Calculated properties

compound & space group & system & functional & remark & result & measured \\
\hline
TaW2 & - & (10-10) film, thickness ≈ 8 Å, indexed as {211} in the underlying cubic cell, Re substituted for the outermost W & vdW-DF-cx & - & near-Fermi-level density of states (DOS, window half-width ≈ 0.2 eV) 0.873 states/eV per atom & - \\
RuRh & C2/m, No. 12 & (001) slab, film 18.5 angstroms in thickness & PBEsol & - & calculated band gap 0.0 eV & - \\
wurtzite HgTe & - & (10-10) slab, film 16.0 angstroms in thickness & r2SCAN & - & calculated band gap 0.4 eV & bulk HgTe (F-43m): band gap = 0.0 eV (300 K) \\
MnFe3Ni12 & P4/mmm & Co substituting for Ni (site 2 of 5), 8.33% Co & optB88-vdW & - & near-Fermi-level density of states (DOS, window half-width ≈ 0.4 eV) 0.959 states/eV per atom; spin polarization P close to the Fermi level -33.93 %; M_tot per cell 19.18 μ_B; max. atomic spin moment m_s 2.959 μ_B & - \\
AlN & Fm-3m, No. 225 & (110) slab, film 5.7 angstroms in thickness & LDA & - & calculated band gap 0.9 eV & bulk AlN (wurtzite, P63mc): band gap = 5.9 eV (300 K) \\
HfPt3S3Se5 & Pm, No. 6 & sheet, 2-layer stack & PBE+D3(BJ) & doubtful & electron affinity 4.9 eV & - \\
HfTi2 & P-6m2 & (11-20) surface, 9.3 Å film & PW91 & - & work function φ 3.7 eV & - \\
B1 YN & - & (110) slab, film 15.6 angstroms in thickness & PET-OMat-S+D3(BJ) (machine-learned potential) & - & surface formation energy 2.6 J/m^2 & - \\
TaMoAs2I2 & Cm & sheet, 1 layer & MACE-MPA-0 (machine-learned potential) & doubtful: it includes the strain energy of another functional's geometry & E_f -0.1 eV per atom & - \\
Bi2O2Se & I4/mmm & (101) surface, 7.4 Å film & PBEsol & - & ionization potential 4.8 eV & Bi2O2Se (I4/mmm): ionisation energy = 5.1 eV (n-type, valence band level) \\
NiCuSe2S2 & P2/m, No. 10 & (110) slab, film 11.6 angstroms in thickness & PET-OMat-S (machine-learned potential) & - & surface formation energy 0.2 J/m^2 & - \\
BaSrCr2O6 & Fm-3m, No. 225 & point defect Ta_Cr, substitution level 1/8 & PBEsol & - & lattice constant a 7.748 Å; average distance from the dopant site to its 6 nearest neighbors 1.967 Å; relative variation of the volume per atom 2.680 % & - \\
Sb2SeTe2 & R3m, No. 160 & neutral point defect Te_Sb (next to 6 Te), 35 atoms/cell & PBE+D3(BJ) & - & calculated energy separation between the highest filled and lowest empty states 0.000 eV & - \\
TiSi & Cmmm, No. 65 & (100) slab, film 5.4 angstroms in thickness & r2SCAN+rVV10 & - & work function φ 4.0 eV & - \\
Zn2La & Fd-3m, No. 227 & neutral point defect v_Zn, 24 atoms/cell & PBE & - & mean outward relaxation of the nearest neighbours around the defect 0.066 Å; largest host-atom relaxation distance 0.086 Å & - \\
Hf2ZrS6 & C2/m & sheet, 2 layers & PBE+D3(BJ) & - & electron affinity 5.3 eV & - \\
TiTaSi4 & C2/m, No. 12 & (110) slab, film 10.3 angstroms in thickness & r2SCAN & doubtful: it includes the strain energy of another functional's geometry & surface formation energy 1.8 J/m^2 & - \\
Sc2InAlN4 & P3m1 & (11-20) surface, 6.9 Å film & HSEsol & - & ionization potential 5.2 eV & - \\
AuTl2 & I4/mcm, No. 140 & (101) slab, film 9.1 angstroms in thickness & PBE & - & work function φ 3.6 eV & - \\
Ba2TiMoO6 & P4/mmm & neutral Ti-on-Ba antisite, 30-atom cell & PBEsol & - & mean outward relaxation of the nearest neighbours around the defect -0.049 Å; largest host-atom relaxation distance 0.269 Å & - \\
WTi3C4 & R-3m, No. 166 & - & PET-MAD-S 1.6 (machine-learned potential) & - & E_f -0.8 eV per atom & - \\
NiZn & - & (110) film, ≈12 Å thick, Zn → Ag substitution at the outermost Zn sites & PBE & - & work function φ 4.7 eV & - \\
GaAl2N3 & P3m1, No. 156 & (11-20) slab, film 7.8 angstroms in thickness & PBE+D3 & doubtful: it includes the strain energy of another functional's geometry & surface formation energy 2.4 J/m^2 & - \\
PdPBr & P212121, No. 19 & - & revPBE & doubtful: it includes the strain energy of another functional's geometry & E_f -0.1 eV per atom & - \\
Zr4Al2CN & P-3m1, No. 164 & point defect P_C, substitution level 1/4 & PBEsol & - & lattice constant a 3.297 Å; lattice parameter c 14.35 Å; average distance from the dopant site to its 6 nearest neighbors 2.427 Å; relative variation of the volume per atom 2.027 % & - \\
IrPtSi2 & Pmn21, No. 31 & point defect Ru_Ir, dopant: Ru, 12.5% & PBE & doubtful: the average over energy may be far from the value at the Fermi level itself, and can even change the other way & near-Fermi-level density of states (DOS, window half-width ≈ 0.4 eV) 0.172 states/eV per atom & - \\
TiTa3Al2C2 & P3m1, No. 156 & - & r2SCAN & - & near-Fermi-level density of states (DOS, window half-width ≈ 0.4 eV) 0.311 states/eV per atom & - \\
rutile WO2 & - & (001) slab, film 6.8 angstroms in thickness & PBEsol & - & work function φ 4.1 eV & WO2 (P21/c): work function = 4.95 eV \\
SiC4 & R3m, No. 160 & neutral point defect v_C (site 7 of 8), 40 atoms/cell & PBE & - & largest host-atom relaxation distance 0.118 Å & - \\
HfSTe & P3m1, No. 156 & point defect As_S, substitution level 1/9 & PBE+D3(BJ) & - & near-Fermi-level density of states (DOS, window half-width ≈ 0.4 eV) 0.195 states/eV per atom & - \\
Co3Pd & Imm2, No. 44 & (100) slab, film 5.1 angstroms in thickness & r2SCAN & - & near-Fermi-level density of states (DOS, window half-width ≈ 0.2 eV) 0.854 states/eV per atom; spin polarization P close to the Fermi level -70.86 %; max. atomic spin moment m_s 2.115 μ_B & - \\
AlGaSb2 & P3m1, No. 156 & - & PBE & - & atomic volume 30 A^3/atom & - \\